Calculated properties

| compound | symmetry | method | result |
|---|---|---|---|
| CoNi2OsIr4Pt2 | P4/mmm | r2SCAN | volume 13 Å³ per atom |
| Ti₆Ni₁₇Ge₄Si₃ | No. 139 | r2SCAN | net magnetic moment 0.0 μB per atom |